{"compound": "Re adatom on free-standing graphene with a divacancy", "method": "r2SCAN+rVV10", "remark": "this method missed its lab check; a second code binds it more weakly", "E_b at the lowest-energy site, relative to the free atom (positive = bound) [eV]": 8.39, "E_TS (through-sheet penetration, free atom = 0) [eV]": -6.86}
{"compound": "zinc blende GaN co-doped with 16.7% Zn and 8.33% Nb on the cation sites", "system": "stress-free, one quasi-random Ga36Zn8Nb4N48 cell", "method": "DFT (r2SCAN)", "remark": "not checked against measurements", "energy difference from the wurtzite phase, E − E_wurtzite [meV per formula unit]": 61.0}
{"compound": "bare CoSi2(111), ending in a Si-Co-Si trilayer", "system": "N atom (bonded to N and O) of intact adsorbed N2O, coverage 0.91 per nm²", "method": "r2SCAN ΔSCF on r2SCAN+rVV10 geometries", "remark": "its lab check passed, but had no case like this; at best metastable, as a reacted form is lower", "N 1s binding energy (referenced to the Fermi level, calibrated to one measured line) [eV]": 399.55}
{"compound": "reaction Al(CH3CH(CH2)CH3)3Cl* → Al(CH3CH(CH2)CH3)2Cl* + CH3CH(CH2)CH3* on Al-terminated γ-TiAl(110)", "method": "r2SCAN+rVV10//rev-vdW-DF2", "remark": "this method puts whole depositions too far uphill; the slab's lower magnetic state isn't used", "reaction energy for separately adsorbed reactants and products [eV]": -0.37}